Computed values

[HSE06 on r2SCAN+rVV10 geometries] Ca-Ti co-doped wurtzite Al0.75Sc0.25N with 8.33% Ca and 8.33% Ti on the cation sites, zero external stress, single Al28Sc12Ti4Ca4N48 SQS cell, lowest-lying free (unconstrained) switching path found, 48-f.u. cell: calculated bandgap energy (at the transition state) = 2.91 eV
[r2SCAN on r2SCAN+rVV10 geometries] bare W(110) slab, surface W atom (bonded to 10 W, and to Cl and W of the adsorbate; 0.1 Å above the adsorbate-free surface's top heavy atom) beside reacted WOCl4 (split into ClOW (on W) and 3 × Cl (on W)), adsorption density 0.88 nm⁻² (remark: other products may be lower): W Bader charge (ground state) = 0.26 e, Bader charge on W in the core-hole state, including the charge of the hole = -0.35 e
[HSE06] coherent Si0.5Ge0.5/Si(001) heterostructure with Si0.5Ge0.5 strained to the substrate, Si atom (bonded to 3 Si at 2.35 to 2.42 Å; 2.1 Å from the defect's centre; 2.0 Å into the Si from the interface) at a Si vacancy (charge -2; 3.4 Å into the Si from the interface) in a stack (remark: one small model of the interface): ground-state intrinsic atomic orbital (IAO) charge on the silicon atom = -0.11 e
[r2SCAN with HSE06 band edges] BN in F-43m, cubic, gold replacing boron (Au_B): zero-phonon line for hole capture in charge state -1 = 2.96 eV, reorganisation energy λ for hole capture by a centre of charge -1 = 0.40 eV, mean phonon energy ħω for hole capture at q = -1 = 118 meV, lower limit on the Huang–Rhys factor for hole capture by a center of charge -1 = 3.3, classical hole capture barrier (q = -1) = 4.17 eV, photoluminescence linewidth at room temperature for recombination of a valence-band hole with the defect in charge state -1 = 0.51 eV
[DD-r2SCAN] ordered Hf0.5Zr0.5O2 in Pc, monoclinic, silicon–vacancy defect pair (Si_Hf–V_O), O site, CN = 2 Hf + 1 Zr, ⟨d⟩ = 2.11 Å, M = 1 μB (q = +1) and 0 μB (q = 0), metastable geometry for q = +1 (remark: it has rearranged away from the named sites; one charge is never the lowest (negative U); such values missed their lab check): Eem for electron capture at q = +1 (vertical, if radiative) = 1.60 eV, vertical optical transition energy for electron ionization at q = 0 = 4.58 eV
[HSE06 at r2SCAN's lattice] β-Ga2O3 in C2/m, Si on Ga's site next to interstitial O, charge -1, at a 4-fold site of Ga, C1 symmetry (remark: the structure may be metastable in r2SCAN): average Si–O bond length over 4 bonds to the defect Si = 1.717 Å, minimum O-Si bond distance at the defect site = 1.691 Å
[r2SCAN-D4//ωB97X-D3(BJ)] reactant complex of the gas-phase protolysis Rh(hfac)(CO)2 + HN(CH3)2 → Rh(N(CH3)2)(CO)2 + Hhfac, singlet; Hhfac: hexafluoroacetylacetone (enol), hfac: hexafluoroacetylacetonate (remark: not checked against measurements): enthalpy relative to the separated reactants at 298 K = -42.8 kJ/mol
[LAK on r2SCAN+rVV10 geometries] 2H-WSe2:O (P63/mmc, [O] = 3.2×10²⁰ cm⁻³, 1% of Se sites), layered bulk, neutral dopants in a periodic supercell, undoped r2SCAN+rVV10 lattice parameters, without SOC (remark: not checked against measurements): rms electron–defect scattering matrix element of the dopant multiplied by supercell volume Ω, for q = 0.76 Å⁻¹ at 0.01 eV from the conduction band edge = 9 eV Å³
[RPBE//rev-vdW-DF2] atomic H adsorbed on Al-terminated RuAl(100) precovered with 2.5 (EtCp) per nm², 1.61 nm² cell (remark: the same calculation in rev-vdW-DF2 missed its lab check on clean surfaces; the layer rearranges into a higher form than its reference, and a lower one may exist; the search may have missed a lower arrangement of the layer): energy of formation from H2(g) = 0.64 eV
[HSE06 ΔSCF on r2SCAN+rVV10 geometries] clean monoclinic HfO2(-111) surface, I atom (in I3Si; bonded to Si) of reacted SiI4 (split into I3Si (on Hf and O) and I (on Hf)), adsorption density 0.76 nm⁻² (remark: its lab check passed, but had no case like this; other products may be lower): I 3d5/2 core ionization energy (relative to the vacuum level of the surface with no adsorbate, calibrated using one experimental peak) = 625.96 eV
[r2SCAN on HSE06 geometries] 4H-SiC in P63mc, hexagonal, arsenic–boron defect pair (As_Si–B_C), 4H polytype, charge +1, spin 1/2, on the quasi-cubic site of C and the quasi-cubic site of Si, about C1 symmetry, nucleus: Si with 3 C at 1.87 to 1.90 Å and 1 B at 2.00 Å, 2.0 Å from the atom with the most spin (remark: probably depends on the cell's size): integrated spin magnetization in the atom's Voronoi volume = 0.054 electrons
[TASK on r2SCAN geometries] Te-doped 4H-SiC (P6₃mc, 1.56% of C sites substituted, 7.6×10²⁰ cm⁻³), neutral dopants in a periodic supercell, hexagonal site with 4 Si neighbours, lattice fixed at the undoped host's r2SCAN values, site symmetry m, without spin-orbit coupling (remark: not checked against measurements; another form is close in energy, and other methods may prefer it; the valence band edge is ill-defined): calculated centroid of the second-lowest in-gap impurity band, measured from the valence band maximum = 2.20 eV, calculated bottom of the second-lowest impurity band in the gap above the valence band edge = 1.86 eV, calculated top of the next-to-lowest impurity band within the gap, referenced to the VBM = 2.35 eV, fractional occupancy of the second-lowest impurity band within the band gap = 100 %, Te-projected weight of the second-lowest impurity band within the bandgap = 5 %, Te-neighbor fraction of the second-lowest IB in the gap = 24 %
[HISS] Ga on Hf's site near the interface of amorphous HfO2 on amorphous InGaZn4O7, 2.1 Å into the amorphous HfO2 from interface 2, at a site bonded to 8 O (remark: one site in one model; involves a charge at which the stack's own anions bond to each other; the same calculation in HSE06 missed its lab check): Et − Ev (+2/+1), a-InGaZn4O7 = 1.56 eV, Et − Ev (+1/-1), a-InGaZn4O7 = 2.34 eV
[r²SCAN] amorphous In-Ga-Zn-O (In:Ga:Zn = 2:1:3), O atom (bonded to 2 In and 2 Zn; 2.60 Å from the defect) at an O vacancy holding one H (charge -1; as H on metal; the missing O was bonded to 1 In and 3 Zn; nearest metals In at 1.6 Å, Zn at 2.0 Å, Zn at 2.0 Å, Zn at 2.2 Å and Zn at 3.1 Å) (remark: such values missed their lab check; a learned potential made the glass; it may ionize in a larger cell; metals trap two of the electrons, and in HSE06 such forms are almost never as stable as charge +1): ¹⁷O NMR quadrupolar coupling parameter C_Q = 2.53 MHz, η (EFG) = 0.46
[r2SCAN on r2SCAN+rVV10 geometries] bare Cu(111) slab, adsorbed product of the step SiH2* → SiH* + H* (earlier: SiH4 dissociates at its bond to H, then the fragment gives H to the face), adsorption density 1.14 nm⁻² (remark: the product may have lower forms): surface work function in the presence of the adsorbate = 4.79 eV
[r²SCAN] an O vacancy with added 2 H near the interface of amorphous La2O3 on amorphous SiO2, 6.0 Å into the amorphous SiO2 from interface 1 (remark: one site in one model; a metastable level in HSE06; the passivant doesn't stay bonded at the defect; the same calculation in HSE06 missed its lab check): Et − Ev (+2/+1), a-La2O3 = 1.44 eV
[transition-state theory on r2SCAN+rVV10] amorphous TeO2, reaction Te-O + H2O → Te-OH + H-O of one molecule with one Te-O bond, at one 2.13 Å bond picked as typical, with the attacked Te bonded to 4 O, and the leaving O to 2 Te at an angle of 132° to the bond (remark: not checked against measurements; a learned potential made the glass; other bonds change too; may be several orders of magnitude too high; no tunnelling or back reaction): log10 of the reaction rate constant k in s⁻¹ at 25 °C, starting from the molecular precursor state beside the bond = -7.1, base-10 logarithm of the per-bond reaction rate in s⁻¹ under equilibrium with the gas phase (p = 1 bar, T = 25 °C) = -12.7
[harmonic transition-state theory on r2SCAN+rVV10//rev-vdW-DF2] surface reaction SiH3CH3* → CH3* + SiH3* over Si-terminated C54-phase TiSi2(111) pre-covered by 5.9 I atoms per square nanometre, A = 1.36 nm² (remark: the same calculation in rev-vdW-DF2 missed its lab check on clean surfaces' barriers; the layer has a lower arrangement that the search missed; DFT didn't follow the whole path): log10 of the forward rate constant in s⁻¹ at 200 °C = -7.1, log10 of the forward rate constant in s⁻¹ at 300 °C = -4.1, log10 of the forward rate constant in s⁻¹ at 400 °C = -2.1, log10 of the reactive uptake coefficient at 300 °C, excluding site blocking by the layer = -16.8
[r2SCAN-D4//ωB97X-D3(BJ)] reactant complex of the gas-phase oxidative addition Rh(C2H4)Cp + PH3 → RhH(C2H4)(PH2)Cp, multiplicity = 1 (remark: not checked against measurements): enthalpy relative to the separated reactants at 298 K = -178.9 kJ/mol
[G0W0@ωB97X-D3(BJ)//ωB97X-D3(BJ)] gaseous Sn(OtBu)3, name: tris(tert-butoxo)tin (remark: not checked against measurements): binding energy of occupied level 13 counted down from the HOMO, degenerate levels counted once = 13.9 eV, binding energy of occupied level 14 counted down from the HOMO, degenerate levels counted once = 14.4 eV, binding energy of occupied level 15 counted down from the HOMO, degenerate levels counted once = 15.2 eV, binding energy of occupied level 16 counted down from the HOMO, degenerate levels counted once = 15.7 eV, binding energy of occupied level 17 counted down from the HOMO, degenerate levels counted once = 16.2 eV, binding energy of occupied level 18 counted down from the HOMO, degenerate levels counted once = 18.0 eV
[r²SCAN] cubic Y2O3, aluminum–oxygen defect pair (Al_Y–O_i), charge +2, C1 symmetry, local vibrational mode: the 3rd highest of 3 (remark: its lab check passed, but had no case like this; may lie within the host's longitudinal optical band): harmonic wavenumber shift Δν on substituting ¹⁸O for ¹⁶O at the defect's oxygen site = -6.2 1/cm
[TASK on r2SCAN+rVV10 geometries] slab of Pca2_1 Hf0.5Zr0.5O2(001) in contact on both sides with the Si face of short-circuited CoSi2(001) electrodes, 8 cation planes thick, ordered alloy, fluorite-type CoSi2 strained to fit the film, abrupt single-domain model, polarization counted from cubic fluorite, with 1/2 H added for each outermost cation at its top interface, at the top electrode (remark: the same calculation in r2SCAN+rVV10 missed its lab check; the electrode is strained by up to 5.1%; includes any change in the interface's bonding): electron barrier with polarization pointing away from the electrode minus that with it pointing toward the electrode = 0.51 eV
[r2SCAN+rVV10 with HSE06 band edges] ordered AlSb0.75As0.25 in P-43m, cubic, potassium in an interstitial position (K_i), chemically ordered alloy, elemental reservoirs (Δμi = 0 for all species) (remark: a lower state may be missing; not checked against measurements): midgap formation energy = 1.10 eV, defect charge state q (EF at midgap) = 1 e
[rev-vdW-DF2//r2SCAN+rVV10] bare alpha-quartz SiO2 (0001) with bridging-oxygen (siloxane) termination, reaction AlMe3 → AlMe2* + Me* (dissociative adsorption), simulation cell of area 1.44 nm² (remark: r2SCAN+rVV10 missed its lab check on barriers; another bond may react more easily; may be largely strain): activation energy of the backward reaction = 0.02 eV
[r2SCAN+rVV10] free-standing La2O3 (10-11) thin film of 6 cation layers (hexagonal, P-3m1), Miller indices referred to a 3.9 × 3.9 × 6.1 Å cell, 2×1 surface cell, 5 H2O adsorbed per 55 Å² cell on each surface (remark: not checked against measurements): ΔE vs. bulk hexagonal (P-3m1) plus isolated H2O at 0 K = -256.7 meV per cation
[HSE06] ordered Ga0.75Al0.25P in P-43m, cubic, lead replacing aluminum (Pb_Al), ordered phase of the alloy (remark: a charge may not be stable; this method missed its lab check): lowest thermodynamically stable charge state = -1 e
[RPBE on r2SCAN geometries] Ge on Ta's site in amorphous Ta4N, mean over sites (remark: not checked against measurements; a learned potential made the glass; other atoms move most in some hops; some hops don't start from their lowest state; some hops differ from the host atom's; sites were chosen for an easy hop of the host's atom): excess activation energy of vacancy-mediated hopping over Ta's own (hop barrier difference less vacancy binding) = -0.16 eV
[HSE06] F on N's site with added H near the interface of Si3N4 on the polar faces of GaN, 1.2 Å into the GaN from interface 1, the Ga face, (0001), of GaN against Si3N4 (remark: one site in one model; its rebonding leaves an atom further out short of a bond): total spin moment in charge state 0 = 1 Bohr magnetons, highest Hirshfeld atomic spin density, on Si, q = 0 = 0.47 Bohr magnetons
[HSE06 on r2SCAN geometries] indium gallium oxide (amorphous, 2 In per 1 Ga), In atom (bonded to 6 O; 2.86 Å from the defect) at interstitial H (charge -1; as a hydroxyl; nearest metals Ga at 2.4 Å, In at 2.5 Å, In at 2.6 Å, In at 2.6 Å and In at 2.9 Å) (remark: such values missed their lab check, which had only other elements; a learned potential made the glass; it may ionize in a larger cell; metals trap two of the electrons, and in HSE06 such forms are almost never as stable as charge +1): ¹¹⁵In quadrupolar coupling constant C_Q = 204 MHz
[r²SCAN] amorphous Ga-Zn oxide (Ga:Zn = 1:1), O atom (bonded to 1 Ga and 3 Zn; 3.46 Å from the defect) at an O vacancy with one H 2.2 Å away (charge -1; as H on metal; the missing O was bonded to 1 Ga and 3 Zn; the metals nearest to the vacant site are Zn at 1.5 Å, Zn at 1.9 Å, Zn at 2.1 Å, Ga at 2.3 Å and Ga at 3.4 Å) (remark: such values missed their lab check; a learned potential made the glass; the structure isn't a minimum in HSE06; metals trap two of the electrons; the sign means little, as η is near 1): ¹⁷O NMR quadrupolar coupling parameter C_Q = -3.69 MHz, η (EFG) = 0.93
[RPBE//rev-vdW-DF2] splitting of surface-bound MoOBr into surface-bound MoBr and one oxygen adatom on the (001) face of beta-Mo2N terminated by molybdenum and nitrogen (remark: this method puts whole depositions too far uphill): reaction energy relative to isolated adsorbed species, without coadsorbate interactions = 1.17 eV
[RPBE//rev-vdW-DF2] reaction CoCp2* → Co(cyclo[CCHCHCHCH])(Cp)* + H* on Co/Si-terminated CoSi(100) precovered with 2.6 N(CH3)2 per nm², A = 1.56 nm² (remark: the reactant is unbound in this method, so this means little): forward activation barrier from the adsorbed reactant = 0.55 eV